DFT results

With PBEsol, we obtain for WRe3B8 [Imm2] a volume of 9.1 Å^3/atom. With rev-vdW-DF2, we obtain for monoclinic Ge4SSe2Te [Pm] a volume of 24.3 Å^3/atom. Calculations on orthorhombic BeCd2S2Se [Imm2] with PBEsol yield a volume of 21.7 Å^3/atom. Calculations on C7Sn [P3m1] with PBEsol yield a volume of 7.8 Å^3/atom. With r2SCAN, we obtain for Ga4P3Sb [Amm2] a volume of 22.2 Å^3/atom. With LDA, we obtain for rhombohedral lithium tantalum niobium oxide Li2TaNbO6 [R3] (pressurized to 1.5 GPa) a volume of 10.1 Å^3/atom. With PBE, we obtain for Mn2FeZnC [P4/mmm] a volume of 11.3 Å^3/atom. With r2SCAN, we obtain for tetragonal tantalum titanium nitride TaTiN [P4/nmm] ((100) biaxial strain, ε = -0.5%) a volume of 12.5 Å^3/atom.